First-principles data

Within r2SCAN+D3(BJ), CsTaOBrF3 (space group P1) (remark: doubtful) is found to have a CBM effective mass of 1.68 m_e.

Within r2SCAN meta-GGA, Cu2 Fe1 Ga4 (space group No. 139) (remark: doubtful: a missing or small moment may come from starting with too little spin, or none) is found to have a DOS within ~0.2 eV of EF of 0.436 states/eV per atom.

Ag2 Na2 S4 Ti1 (space group No. 21) was studied in DFT (PBEsol), where its orientationally averaged effective hole mass (harmonic average) equals 0.723 m_e.

Within DFT (PBEsol), AlNb4 (space group I4/m) (on the lattice of AlW4) (remark: without LO-TO splitting) is found to have an ω_max(Γ) of 332 cm^-1.

Ba2 Mg1 O3 (space group No. 71) was studied in DFT (PBEsol), where its CBM effective mass equals 0.51 m_e.

La1 Pd1 Pt2 Si2 (space group No. 164) was studied in r2SCAN meta-GGA, where its unit-cell parameter a equals 4.213 Å, its lattice constant c equals 7.055 Å, its theoretical density equals 10.59 g cm⁻³ and its average nearest-neighbor distance equals 2.618 Å.

Within HSE06 hybrid DFT, LiFeBr4 (space group Cmmm) is found to have a computed bandgap of 2.1 eV.

Within DFT (PBEsol), C3 Ge1 Si2 (space group No. 156) is found to have a cell volume per atom of 11 Å^3/atom.

Cd1 Ge2 P4 Zn1 (space group No. 82) was studied in DFT (PBEsol), where its cell volume per atom equals 21 Å^3/atom.

C1 La1 Mo2 Si2 (space group No. 123) (uniaxial strain ∥ [110]: +1.6%) was studied in PET-OMAD-S (machine-learned potential), where its minimum optical phonon frequency ω_min at the Γ point (imaginary modes negative) equals 106.3 cm^-1.

Cl1 Cs1 H1 O1 Rb1 (space group No. 1) was studied in DFT (PBEsol), where its cell volume per atom equals 26 Å^3/atom.

Mo2 S1 Se2 Te1 (space group No. 160) ((0001) biaxial strain, ε = +1.2%) was studied in rVV10, where its minimum optical phonon frequency ω_min at the Γ point (imaginary modes negative) equals 26.50 cm^-1.